{"compound": "a shorted capacitor of wurtzite Zn0.67Mg0.33O (0001) between N-ended WN(0001) electrodes", "system": "8 cation planes thick, ordered alloy with zigzag chains of the rarer cation, NiAs-type WN strained to fit the film, abrupt single-domain model, at the interface that the polarization points away from", "method": "r2SCAN+rVV10", "remark": "not checked against measurements; an electrode reconstructed", "areal density of O(film)–N(electrode) contacts [per nm²]": 3.7, "min. contact length (film O to electrode N) [angstrom]": 1.39, "mean interfacial bond length between film O and electrode N [angstrom]": 1.39, "areal density of Mg(film)–N(electrode) contacts [per nm²]": 3.7, "min. contact length (film Mg to electrode N) [angstrom]": 2.43, "mean interfacial bond length between film Mg and electrode N [angstrom]": 2.43}